Computed values

Sc7HfO4N4 (space group Cmmm, no. 65)
functional: r2SCAN meta-GGA
average volume per atom: 11.2 Å³ per atom

InRhTiO5 (space group R3m, no. 160)
functional: r2SCAN meta-GGA
average volume per atom: 11.9 Å³ per atom